Computed values

When the reaction O(surface) + Br2(g) → 2 Br(surface) + 1/2 O2(g) on initially bare (10-10) surface of wurtzite ZnO, with 6.0 nm⁻² O each replaced by 2 Br (1.34 nm² supercell) is calculated with HSE06//r2SCAN+rVV10 (remark: not checked against measurements), the mean reaction energy (from zero up to this coverage) is -0.46 eV.